DFT results

| compound | space group | system | functional | remark | result |
|---|---|---|---|---|---|
| ZnHfN2 | I-42d | neutral Hf-on-Zn antisite, 32-atom cell | BEEF-vdW | doubtful: the moment doesn't fit the electron count, so bands are partly filled on this k-mesh | total spin moment per cell 1.702 Bohr magnetons; largest on-site spin moment 0.262 Bohr magnetons |
| FePd6Zn5 (100) surface | C2/m, #12 | d_slab = 6.5 Å | optB88-vdW | - | magnetization M 0.29 μB per atom |
| Ir2Si (001) surface | Pnma, #62 | d_slab = 7.6 Å | LDA | doubtful: it includes the strain energy of another functional's geometry | E_surf 2.46 J/m² |
| Ag3Li4 | I4/mmm, #139 | - | LDA | - | near-Fermi-level density of states (DOS, window half-width ≈ 0.4 eV) 0.317 states/eV per atom |
| LaZrPd2 | P4/mmm | - | r²SCAN | - | unit-cell parameter a 3.386 Å; c 7.509 Å; crystal density 8.546 g/cm^3; mean nearest-neighbor separation 2.937 Å; smallest interatomic separation 2.816 Å |
| scheelite-type SrMoO4 | I41/a | Co substituting for Mo, 25% Co | r2SCAN+rVV10 | - | total spin moment per cell 3 Bohr magnetons; largest on-site spin moment 1.660 Bohr magnetons |
| Co4Cu4Ru | I4/mmm, #139 | - | r²SCAN | - | crystal density 9.426 g/cm^3; mean nearest-neighbor separation 2.467 Å; unit-cell parameter a 7.579 Å; c 3.625 Å; Co–neighbour distance averaged over the 12 closest atoms 2.521 Å |
| Ge2NiSr | R-3m, #166 | - | r²SCAN | - | near-Fermi-level density of states (DOS, window half-width ≈ 0.2 eV) 0.309 states/eV per atom; average Fermi velocity 6.944 10⁵ m/s |